When S on O's site next to interstitial H in monoclinic HfO2 (P21/c) (charge +3, on the O site with 3 Hf at 2.04 to 2.14 Å) is calculated with r2SCAN, the Bader charge of O (one atom 1.6 Å from the defect's centre) is -1.34 e, the Bader charge of Hf (one atom 1.8 Å from the defect's centre) is 2.56 e, the Bader charge of O (one atom 2.1 Å from the defect's centre) is -1.30 e, the Bader charge of Hf (one atom 2.8 Å from the defect's centre) is 2.62 e, the Bader charge of Hf (one atom 2.9 Å from the defect's centre) is 2.65 e and the Bader charge of O (one atom 2.9 Å from the defect's centre) is -1.19 e.
We ran r2SCAN on r2SCAN+rVV10 geometries on a surface O atom (bonded to Si, and to Si of the adsorbate; 0.3 Å below the adsorbate-free surface's top heavy atom) beside the adsorbed product of the step O-SiH3* + N2H4 → O-SiH2(NHNH2)* + H2 (earlier: SiH3(NiPr2) binds at O-H and loses NiPr2 as HNiPr2) on silanol-terminated SiO2 (α-cristobalite, (101) face) with 4.9 single ≡Si–OH sites per nm² (coverage 0.61 × 10¹⁴ cm⁻²) (remark: the product may have lower forms) and found that its Bader charge of O (ground state) is -1.64 e and its Bader charge of O (with the core hole, counting its charge) is -0.92 e.
When an O atom (bonded to H and P; accepting an H bond from O, donating an H bond to O) of intact adsorbed BuPO3H2 on am-Al2O3 with a surface OH concentration of 7.2 per nm² (coverage 0.45 × 10¹⁴ cm⁻²) is calculated with r2SCAN on r2SCAN+rVV10 geometries (remark: one small patch, and a learned potential made the glass; the surface is metastable, as it has a lower form), the Bader charge of O (ground state) is -1.48 e, the Bader charge of O (with the core hole, counting its charge) is -0.88 e and the adsorbate's gain of Bader electrons with the core hole (which overstates the charge transfer) is 0.16.
We ran r2SCAN on Zr incorporated on the La sublattice adjacent to Sr incorporated on the La sublattice in hexagonal lanthanum oxide (charge 0, atom: O with 1 Zr at 2.07 Å, 2 La at 2.38 Å and 1 Sr at 2.45 Å, 2.1 Å from the defect) and found that its Bader charge of O (ground state) is -1.36 e and its change in the Bader charge of O (from the perfect crystal) is 0.00 e.